First-principles data

Q: What does DFT (PBEsol) give for the rutile modification of TiO₂ ((100) film at +2% biaxial strain, space group Pnn2, the ideal rutile cell's axes) (remark: the same calculation in PBEsol on the r2SCAN+rVV10 structure missed its lab check)?
A: The optical dielectric constant ε_opt (E ∥ a) is 7.10, the ε∞ (E ∥ b) is 7.41 and the cc component of the high-frequency dielectric tensor ε∞ is 8.26.

Q: What does rev-vdW-DF2 give for CHCHCHCHCCCHCH adsorbed at the (011) face of IrSi with Si termination (axis convention b < a < c)?
A: The nearest-neighbour C_ads–Si_surf distance is 1.86 Å, the nearest-neighbour C_ads–Ir_surf distance is 2.15 Å and the d_max(C-C) within the adsorbate is 1.50 Å.

Q: What does r²SCAN-D4/SMD//B3LYP-D4 give for the wet-etch step in which aqueous H₂O₂ breaks the Hf-O bond of the HfO₂ cluster model Hf(OH)₃-OHf(OH)₃ while keeping its own O-O bond (explicit solvation by 3 further H2O, 1 mol dm⁻³ etchant, mechanism in which the metal first coordinates the new ligand) (remark: this method missed its lab check; includes the metal's uptake of water; the metal may hold too few waters; forms with a further bridge, which can be much lower, were left out)?
A: The ΔG of the reactant complex vs. separated reactants (25 °C) is -60.5 kJ/mol, the Gibbs free energy of the first transition state (Hf-O bond formation) relative to the separated reactants at 25 °C is -43.7 kJ/mol, the free energy of intermediate 1 (bond not yet cleaved, new ligand other than water bound to the metal) at 25 °C with respect to the separated reactants is -76.0 kJ/mol, the Gibbs free energy change from the isolated reactants to the second transition state (hydrogen transfer) at 25 °C is -78.6 kJ/mol, the relative Gibbs energy ΔG of INT2 (bond uncleaved, incoming non-water group bound to the metal, 25 °C, separated reactants as zero) is -89.7 kJ/mol and the ΔG(separated reactants → TS3, 25 °C) for Hf–O formation coupled with 2 H transfers is -77.2 kJ/mol.

Task: estimate the B3LYP-D4/C-PCM result for the third transition state in the aqueous cleavage of the Si-N bond of Si(OSiH3)2(NH2)-NHSiH3 (a cluster model of silicon oxynitride) by HF with H3O⁺ (3 further explicit waters, etchant at 1 mol/L, its parts already together, associative path; at this point: Si-O forms).
Answer: silicon–nitrogen separation along the bond to the leaving group 1.923 Å, imaginary frequency magnitude 79 cm^-1, d(Si–O) of the forming bond 2.844 Å and angle θ between the incipient bond and the bond to the leaving group (LG) 93 °

Q: What does rev-vdW-DF2//r²SCAN+rVV10 give for the reaction CH3(g) + H* → CH4(g) (abstraction by a radical) at a surface P atom on H-terminated InP(001)-(2×2) (a single H on every dimer, surface cell of 1.39 nm²) (remark: not checked against measurements)?
A: The E_ads of the unreacted molecule (negative = bound) is -0.13 eV, the reaction energy from separated reactants to separated products is -1.53 eV, the E(adsorbed products) − E(separated reactants), before desorption is -1.69 eV and the desorption energy of the gas-phase product is 0.17 eV.

Task: estimate the TASK on r²SCAN geometries result for F-43m 3C-SiC with 1.56% Sb occupancy of the Si site (7.6×10²⁰ cm⁻³) (periodically doped with neutral impurities, r2SCAN cell parameters from before doping, excluding SOC) (remark: the same calculation in HSE06 missed its lab check).
Answer: Fermi level position above the VBM 2.406 eV, optical (conductivity) effective mass of electrons 0.323 m₀ and ħω_p 1.80 eV

Task: estimate the r²SCAN+rVV10 result for a titanium interstitial defect in γ-indium monoselenide (remark: the spin is unsure; a lower state may be missing).
Answer: number of unpaired electrons per defect of charge +2 2, number of unpaired electrons per defect of charge +1 3, local magnetic moment on the Ti atom in charge state +2, within its PAW sphere 1.59 μB and local magnetic moment on the Ti atom in charge state +1, within its PAW sphere 1.83 μB

Task: estimate the r²SCAN on HSE06 geometries result for the complex formed by carbon incorporated on the oxygen sublattice and a hydrogen interstitial defect in m-zirconia (charge 0, spin 1/2, on the O site with 3 Zr at a mean 2.09 Å, about C1 symmetry, nucleus: O with 4 Zr at 2.17 to 2.31 Å, 2.91 Å from the atom with the most spin) (remark: this charge is never the stable one).
Answer: Voronoi spin population of the atom 0.023 electrons

Q: What does r²SCAN+rVV10 give for clean p(2×2) Si(100) with tilted (buckled) surface dimers and adsorbed H₂S (non-dissociative adsorption, θ = 0.85 nm⁻²) (remark: at best metastable, as a reacted form is lower in r2SCAN+rVV10)?
A: The Bader charge on the adsorbate (net, positive for electron loss) is 0.01 e and the adsorbate-induced shift of the vacuum level is -0.46 eV.

Q: What does optB88-vdW//rev-vdW-DF2 give for the reaction Co(iPr-amd)* → Co(CH3CH(CH2)NC(CH3)NCH(CH3)CH3)* + H* on Co(0001) (iPr-amd: N,N'-diisopropylacetamidinate) (remark: the same calculation in rev-vdW-DF2 missed its lab check)?
A: The Ea from the adsorbed reactant is 0.99 eV.

Task: estimate the PBEsol on HSE06 geometries result for a gold interstitial defect in β-silicon nitride (charge 0, spin 1/2, about C3h symmetry, nucleus: Si with 4 N at 1.73 Å, 6.06 Å from the atom with the most spin, mean of 6 alike).
Answer: Voronoi spin population of the atom 0.000 electrons

Q: What does r²SCAN+rVV10 give for the reaction Si-H + HBr → Si-Br + H2 of one molecule with one Si-H bond in a-SiCN:H with 39 at.% H (modeled as Si₃₆N₂₂C₂₈H₅₄) (for a single site chosen for its low-energy product, bond length 1.49 Å, the Si under attack bound to 1 H and 3 N and the departing H to 1 Si) (remark: this method missed its lab check on reaction energies; the glass is a bond-switching model)?
A: The reaction energy (relative to the gas-phase molecule and pristine glass, by-product in the gas phase, negative if exothermic) is -1.20 eV.

Task: estimate the HSE06 hybrid DFT result for an As DB (neighbors: 2 Ga, 1 In) with H added, close to the interface between Al₂O₃ and In₀.₅Ga₀.₅As(110) (1.0-Å depth in In₀.₅Ga₀.₅As relative to interface 2, where the lower (110) face of In₀.₅Ga₀.₅As meets Al₂O₃) (remark: one site in one model; this method missed its lab check).
Answer: 69Ga isotropic hyperfine interaction at the main spin-bearing atom, charge state -1 2792.0 MHz

Q: What does DFT (PBEsol) give for Al₀.₆₇Sc₀.₃₃N, layered hexagonal, buckling suppressed by constraint, La dopant on 8.33% of cation sites (zero stress, one Al₂₈Sc₁₆La₄N₄₈ special quasirandom structure (SQS)) (remark: not checked against measurements)?
A: The energy relative to the wurtzite-type (B4) structure is 111.6 meV per formula unit.

Task: estimate the HSE06 ΔSCF on r²SCAN+rVV10 geometries result for a surface O atom (bonded to H and 2 Al, and to Ga of the adsorbate; donating 2 H bonds to O; 0.1 Å above the adsorbate-free surface's top heavy atom) beside the adsorbed product of the step O-H* + GaMe3 → O-GaMe2* + CH4 on (0001)-oriented α-Al₂O₃ with its surface hydroxylated to 15.3 bridging OH per nm² (surface coverage 0.73 nm⁻²) (remark: its lab check passed, but had no case like this; the product may have lower forms).
Answer: oxygen 1s ionisation energy referred to the adsorbate-free surface's vacuum level after calibration against a single measured line 535.93 eV and ΔBE(O 1s) vs. the substrate peak 1.77 eV

Task: estimate the r²SCAN+rVV10//rev-vdW-DF2 result for CHCHCCH* dissociation into CHCHC* and CH* on the Al-terminated θ-CuAl₂(001) surface (remark: not checked against measurements).
Answer: reaction energy at infinite separation of the adsorbed species -0.36 eV

Task: estimate the r²SCAN+rVV10 with HSE06 band edges result for interstitial Ru in ZnTe [F-43m] (remark: a lower state may be missing; spin-orbit coupling matters here, and is left out; less sure for a partly filled d or f shell).
Answer: (+2/+1) double donor level above the valence band 0.35 eV, (+2/+1) double donor level below the conduction band 1.98 eV, (+1/0) donor level above the valence band 0.77 eV and (+1/0) donor level below the conduction band 1.56 eV

Q: What does r²SCAN with semicore states give for an O atom (bonded to 2 In, 1 Ga and 1 Zn at 1.85 to 2.30 Å) in low-density a-InGaZnO₄ (ρ = 5.53 g/cm³) (melt-quench model no. 8, without defects) (remark: such values missed their lab check; a learned potential made the glass)?
A: The electric quadrupole coupling constant C_Q of the O-17 nucleus is 3.60 MHz.

Task: estimate the r²SCAN+rVV10//rev-vdW-DF2 result for surface-bound AlF on the mixed Al/Ir-terminated (110) plane of IrAl (1.02 nm² surface supercell) (remark: not checked against measurements; the surface itself rearranges).
Answer: mean energy of adsorption per adsorbed species at 13.7 nm⁻² (more negative = stronger binding, zero = unbound) -2.81 eV

Task: estimate the RPBE-D3(0) on r²SCAN+rVV10 geometries result for P/h-BN (one atom on a pristine free-standing monolayer) (remark: barely checked against measurements).
Answer: energy required to remove the atom from its most stable site to the free-atom state 0.14 eV

Q: What does ωB97M-V/SMD//B3LYP-D4 give for the aqueous cleavage of the Si-C bond of Si(OH)3-CH2SiH3 (a cluster model of SiC or SiCO) by water (helped by NH3) (3 additional explicit water molecules, 1 M etchant, associative mechanism) (remark: this method missed its lab check)?
A: The overall free-energy barrier ΔG‡ (25 °C, largest climb from the reactants or any earlier minimum) is 134.7 kJ/mol, the log10 of the reaction rate per bond in 1/s from the Eyring equation at 25 °C with 1 M etchant is -10.8 and the log_10 of the per-bond second-order Eyring rate constant (M⁻¹ s⁻¹) at 25 °C in the dilute limit is -10.8.

Q: What does optB88-vdW//r²SCAN+rVV10 give for the reaction [C2F3O2]* + Hf(NMe2)4 → NMe2* + [C2F3O2]Hf(NMe2)3 (Hf(NMe2)4 = tetrakis(dimethylamido)hafnium) at a full inhibitor layer of CF3COOH (bound by CF3COOH + OH* → C2O2F3* + H2O; 3.4 per nm²), less one molecule per cell, on amorphous SiO₂ with 4.1×10¹⁴ OH/cm² (1.45 nm² surface unit cell) (remark: not checked against measurements; a higher saddle may lie on the way; an unconfirmed saddle; one patch of a glass that a learned potential made; the slab has a lower form)?
A: The ETS relative to the separated reactants is -0.81 eV and the activation barrier relative to the adsorbed state is 0.19 eV.

Task: estimate the ωB97M-V//ωB97X-D3(BJ) result for the gas-phase Cl-loss channel [InHFCl]⁺ → [InHF]⁺ + Cl (remark: not checked against measurements).
Answer: ΔE_diss(0 K) 0.63 eV

Task: estimate the r2SCAN meta-GGA result for the complex formed by carbon incorporated on the oxygen sublattice and strontium incorporated on the hafnium sublattice in monoclinic ordered Hf₀.₅Zr₀.₅O₂ [Pc] (polar orthorhombic phase, Hf and Zr in alternate (001) planes, charge +4, at a 3-fold site of O, C1 symmetry, local vibrational mode: the highest of 5, mainly a stretch of O-C) (remark: its lab check passed, but had no case like this; the structure changed as it relaxed).
Answer: Δω_harm (¹²C→¹³C at defect C) -43.8 cm^-1 and ¹⁶O → ¹⁸O isotope shift of the harmonic frequency for an O atom 1.27 Å from the defect C atom -16.3 cm^-1